First-principles data

r2SCAN+rVV10 run on clean NiSi(010) surface (indexed in Pnma with b as the shortest axis), C atom (bonded to 3 H and Si; one of 3 alike) of intact adsorbed SiMe3(NMe2), surface coverage 0.89 nm⁻² (remark: the thin slab distorts; the surface is metastable, as it has a lower form) finished: d_min(C–H) = 1.09 angstrom, longest C-H bond distance = 1.10 angstrom, carbon–silicon bond length = 1.85 angstrom, z coordinate relative to the highest non-hydrogen atom of the slab without adsorbate = 2.7 angstrom
r2SCAN+rVV10 run on clean Ir(111), C atom (bonded to 2 H and 2 C; one of 2 alike) of intact adsorbed (1,3-cyclohexadiene)(methylcyclopentadienyl)iridium, surface coverage 0.98 nm⁻² (remark: partly dissociated, with a bond stretched by over 18%) finished: d_min(C–H) = 1.09 angstrom, longest C-H bond distance = 1.10 angstrom, smallest bond length d(C–C) = 1.51 angstrom, d_max(C–C) = 1.54 angstrom, z coordinate relative to the highest non-hydrogen atom of the slab without adsorbate = 5.2 angstrom
r2SCAN+rVV10 run on gaseous ethylmethylamine (HNEtMe), C atom (bonded to 3 H and N), isolated molecule finished: d_min(C–H) = 1.09 angstrom, longest C-H bond distance = 1.10 angstrom, carbon–nitrogen bond length = 1.45 angstrom
r2SCAN+rVV10 run on clean W(110), C atom (in C4H10Ga; bonded to 2 H, C and Ga, and to W of the surface) of reacted GaEt3 (split into C4H10Ga (on W) and C2H5 (on W)), surface coverage 0.88 nm⁻² (remark: other products may be lower) finished: d_min(C–H) = 1.10 angstrom, longest C-H bond distance = 1.11 angstrom, r(C-C) = 1.52 angstrom, carbon–gallium bond length = 2.06 angstrom, C–W bond length to the surface = 2.64 angstrom, z coordinate relative to the highest non-hydrogen atom of the slab without adsorbate = 2.7 angstrom
r2SCAN+rVV10 run on bare (110) face of RuAl, C atom (bonded to 3 H and C) of intact adsorbed BuSH, surface coverage 1.00 nm⁻² (remark: at best metastable, as a reacted form is lower) finished: d_min(C–H) = 1.09 angstrom, longest C-H bond distance = 1.12 angstrom, r(C-C) = 1.53 angstrom, z coordinate relative to the highest non-hydrogen atom of the slab without adsorbate = 3.2 angstrom
r2SCAN+rVV10 run on β-Si3N4(0001) with 6.0 NH2 and 6.0 NH per nm², C atom (in C10H24MoN3; bonded to 3 H and N; one of 2 alike) of the adsorbed product of the step N-H* + Mo(NtBu)2(NMe2)2 → N-Mo(NtBu)2(NMe2)* + HNMe2, coverage 0.67 per nm² (remark: the product may have lower forms) finished: d_min(C–H) = 1.09 angstrom, longest C-H bond distance = 1.10 angstrom, carbon–nitrogen bond length = 1.45 angstrom, z coordinate relative to the highest non-hydrogen atom of the slab without adsorbate = 2.4 angstrom
r2SCAN+rVV10 run on α-cristobalite SiO2(101) with 4.9 single silanols per nm², C atom (in C6H19HfInN3O2; bonded to 3 H and N; 4.9 Å above the adsorbate-free surface's top heavy atom; one of 5 alike) of the adsorbed product of the step In-O-H* + Hf(NMe2)4 → In-O-Hf(NMe2)3* + HNMe2 (earlier: InMe3 binds at O-H and loses Me as CH4, then H2O replaces the grafted group's Me with OH, releasing CH4 (twice)), coverage 0.61 per nm² (remark: the product may have lower forms) finished: d_min(C–H) = 1.09 angstrom, longest C-H bond distance = 1.10 angstrom, carbon–nitrogen bond length = 1.45 angstrom
r2SCAN+rVV10 run on clean Mo(110), C atom (bonded to 2 H, N and C; one of 2 alike) of intact adsorbed SiMe3(NEt2), surface coverage 0.89 nm⁻² finished: d_min(C–H) = 1.10 angstrom, longest C-H bond distance = 1.11 angstrom, carbon–nitrogen bond length = 1.49 angstrom, r(C-C) = 1.51 angstrom, z coordinate relative to the highest non-hydrogen atom of the slab without adsorbate = 3.0 angstrom
r2SCAN+rVV10 run on pristine monoclinic HfO2(-111), C atom (in C3H9Si; bonded to 3 H and Si; one of 3 alike) of reacted SiMe3(NHSiMe3) (split into C3H9Si (on O) and C3H10NSi (on Hf)), surface coverage 0.76 nm⁻² (remark: other products may be lower) finished: d_min(C–H) = 1.09 angstrom, longest C-H bond distance = 1.10 angstrom, carbon–silicon bond length = 1.87 angstrom, z coordinate relative to the highest non-hydrogen atom of the slab without adsorbate = 2.3 angstrom
r2SCAN+rVV10 run on amorphous Al2O3 bearing 7.2 OH groups per square nanometer, C atom (bonded to 3 H and Al; one of 2 alike) of intact adsorbed AlMe2Cl, surface coverage 0.90 nm⁻² (remark: one small patch, and a learned potential made the glass; the surface is metastable, as it has a lower form; a bond of the surface opens) finished: d_min(C–H) = 1.09 angstrom, longest C-H bond distance = 1.10 angstrom, carbon–aluminum bond length = 1.95 angstrom, z coordinate relative to the highest non-hydrogen atom of the slab without adsorbate = 2.4 angstrom
r2SCAN+rVV10 run on bare Ru(0001), C atom (in C6H13S; bonded to 3 H and C) of reacted HexSH (split into C6H13S (on Ru) and H (on Ru)), coverage 0.99 per nm² (remark: other products may be lower) finished: d_min(C–H) = 1.09 angstrom, longest C-H bond distance = 1.10 angstrom, r(C-C) = 1.52 angstrom, z coordinate relative to the highest non-hydrogen atom of the slab without adsorbate = 3.5 angstrom
r2SCAN+rVV10 run on gaseous bis(dimethylamino)silane (SiH2(NMe2)2), C atom (bonded to 3 H and N; one of 4 alike), single molecule in vacuum finished: d_min(C–H) = 1.09 angstrom, longest C-H bond distance = 1.10 angstrom, carbon–nitrogen bond length = 1.45 angstrom